DFT results

| Compound | Space group | System | Method | Remark | Result |
|---|---|---|---|---|---|
| monoclinic ZnGaInO₄ | P2/m | F-F pair (F_O–Fᵢ), ordered cations, ground-state configuration in each charge state | HSE06 | the supercell may bias an open shell's anisotropy; not checked against measurements | ∂E^f/∂ε_biax, (001) plane, tensile ε > 0, q = +2, EF = VBM -102 meV/%; ∂E_form/∂ε for [100] uniaxial loading with free lateral relaxation, tensile strain positive, charge +2, Fermi energy at the VBM -46 meV/% |
| otherwise H-covered Si(110) | - | reaction H2Se(g) → SeH* + H* (dissociative adsorption) at two bonded surface atoms (bare Si and bare Si), 1.25 nm² cell | transition-state theory on HSE06-D3(BJ)//r²SCAN+rVV10 with a ωB97M-V cluster correction | r2SCAN+rVV10 missed its lab check on barriers | base-10 logarithm of the rate constant (s⁻¹) at 400 °C, with the adsorbed state as the initial state 11.4; base-10 logarithm of the rate constant (s⁻¹) at 600 °C, with the adsorbed state as the initial state 11.7; base-10 logarithm of the rate constant (s⁻¹) at 800 °C, with the adsorbed state as the initial state 11.8; base-10 logarithm of the rate constant (s⁻¹) at 1000 °C, with the adsorbed state as the initial state 12.0 |